With PET-OMat-S (machine-learned potential), we obtain for a neutral Mn-on-Zr antisite in ZrNbMn4 (F-43m) (24-atom cell, from the pure elements) an E_f of 0.91 eV.

With PBEsol, we obtain for the MgSnCoF6(11-20) surface (P312, No. 149) (8.0-Å-thick slab) an electron affinity of 4.79 eV.